Computed values

formula  case  method  remark  result
gaseous WOF4(py)  py: pyridine  PBE0-D3(BJ)  -  dipole moment of the molecule, μ 6.88 D; HOMO eigenvalue -8.63 eV; calculated E_LUMO − E_HOMO 5.75 eV; zero-point correction 274.0 kJ/mol; S° at T = 298 K 456 J/(mol K); ω of the strongest IR band (harmonic) 663 cm⁻¹
antipolar orthorhombic Pbca HfO₂ with a carbon cation fraction of 12.5%  stress-free, one quasi-random Hf28C4O64 cell  r2SCAN+rVV10  not checked against measurements  shortest pseudocubic lattice parameter 5.025 angstrom; pseudocubic lattice parameter b_pc, with a_pc ≤ b_pc ≤ c_pc 5.061 angstrom; max(a_pc, b_pc, c_pc) 5.221 angstrom
monoclinic ZrO₂(1̄11), hydroxylated (4.5 bridging OH per nm²)  reaction OH* + AcOH → OAc* + H2O (AcOH = acetic acid), 1.33 nm² cell  rev-vdW-DF2//r2SCAN+rVV10  not checked against measurements; the product isn't quite the equation's  ΔE, separated reactants → adsorbed products -1.48 eV; reaction energy from the separated reactants to the separated products -1.00 eV
a free-standing (001) film of 10 cation layers cut from rutile (P42/mnm) TiO2  at +2% biaxial strain, bare  r2SCAN+rVV10  not checked against measurements  cation Bader charge averaged over cation layer 7 (layer 1 at the face with the higher vacuum level) 2.33 e; cation Bader charge averaged over cation layer 8 (layer 1 at the face with the higher vacuum level) 2.31 e; cation Bader charge averaged over cation layer 9 (layer 1 at the face with the higher vacuum level) 2.32 e; cation Bader charge averaged over cation layer 10 (layer 1 at the face with the higher vacuum level) 2.22 e